At the r2SCAN ΔSCF level, an O atom (neighbours Ga at 1.90 Å (which has 4 O), Ga at 1.93 Å (5 O), In at 2.06 Å (4 O); 2.32 Å from the defect) at an O vacancy (charge +2; the missing O was bonded to 1 In, 1 Ga and 1 Zn; nearest metals Ga at 2.1 Å, In at 2.4 Å, Zn at 2.4 Å, Zn at 2.8 Å and In at 3.2 Å) in low-density a-InGaZnO$_{4}$ model with ρ = 5.24 g·cm⁻³ (remark: not checked against measurements; a learned potential made the glass; without the cell's charged background, about 0.2 eV higher per unit of positive charge) shows an E$_{B}$(O 1s) − ⟨E$_{B}$(O 1s, defect-free film)⟩ of 0.42 eV.